Computed values

## Fm-3m VN(100) on Pm-3n Nb3Au(110)
r²SCAN+rVV10 results
interface separation energy: 3.90 J/m²
shortest film–substrate distance: 2.00 Å
interfacial contact potential: -0.42 eV

## C2/m TaAs2(20-1) on P-1 HfZrO4(101) [baddeleyite (-101)]
r²SCAN+rVV10 results
shortest film–substrate distance: 2.04 Å
interfacial dipole: 0.80 eV

## Hg0.4375Mg0.5625S/Cd0.1875Mg0.8125Se on InP(001)
HSE06 + SOC results
conduction-band offset (second layer minus the first layer): 0.869 eV
valence-band offset (first layer minus the second layer): 0.004 eV
calculated bandgap of the first layer: 2.139 eV
calculated bandgap of the second layer: 3.011 eV

## Nb on InAs(110)
r2SCAN meta-GGA results
interfacial energy γ: 0.02 J/m²

## ML BiOI contacted by PdTe2
r²SCAN+rVV10 with HSE06 band edges results
remark: this method failed a lab check: a barrier's change between two contacts, against spectra
φBp: 2.126 eV

## Ge(111) [Fd-3m] with a Hf2S(0001) [P63/mmc] overlayer
r²SCAN+rVV10 with HSE06 band edges results
remark: this method failed a lab check: a barrier's change between two metals on one substrate
φBn: 0.56 eV
φBp: 0.11 eV

## ML PdSe2 contacted by Ag(100)
r²SCAN+rVV10 with HSE06 band edges results
remark: this method failed a lab check: a barrier's change between two contacts, against spectra
φBn: 0.647 eV
φBp: 1.598 eV

## C2/m Ta2Te3(20-1) on F-43m BeTe(110)
r²SCAN+rVV10 with HSE06 band edges results
remark: this method failed a lab check: a barrier's change between two metals on one substrate
φBn: 1.63 eV
φBp: 0.76 eV

## monolayer WSSe (Se side down) on Ru(10-11)
r²SCAN+rVV10 with HSE06 band edges results
remark: this method failed a lab check: a barrier's change between two contacts, against spectra
φBn: 0.995 eV
φBp: 0.935 eV

## interface between Pt(001) and KCl(110) (rock salt type)
r²SCAN+rVV10 results
separation between the metal and substrate slabs: 2.53 Å

## BaZrO3(110) [Pm-3m]/GaAs(110) [F-43m] heterojunction
r²SCAN+rVV10 with HSE06 band edges results
valence-band offset (film minus the substrate): -3.31 eV
conduction-band offset (film minus the substrate): 0.06 eV

## MoC(11-20) [P-6m2]/Ni(111) [Fm-3m]
r²SCAN+rVV10 results
interface separation energy: 4.31 J/m²
shortest film–substrate distance: 1.89 Å
interfacial contact potential: -0.69 eV

## Sb_Ge substitutional impurity at the PtGe2(100)∥Ge(001) interface, 1.55×10¹⁴ per cm²
r2SCAN meta-GGA results
remark: the contact is strongly strained; the reference site may not be converged; a lone dopant may differ; an idealized interface; this method failed its lab check
interfacial segregation energy (Ge bulk reference): -1.34 eV
bulk-to-interface segregation energy ΔE_seg (PtGe2 bulk reference): -0.76 eV
partitioning energy (bulk PtGe2 minus bulk Ge): -0.58 eV

## ZrNCl/W0.75Mo0.25Te2 bilayer
HSE06 with r²SCAN's spin-orbit shift results
remark: unreliable, as it has next to no gap
calculated bandgap of the bottom layer: 1.223 eV
calculated bandgap of the top layer: 2.881 eV

## Pmmn CuTe(001) on I-42m Cu2ZnGeS4(103)
r²SCAN+rVV10 results
remark: this method failed a lab check: work of separation
interface separation energy: 0.28 J/m²

## RbTbSe2(0001) [R-3m]/BN(0001) [P63/mmc]
r²SCAN+rVV10 results
interface separation energy: 0.18 J/m²
shortest film–substrate distance: 3.34 Å
interfacial dipole: -0.03 eV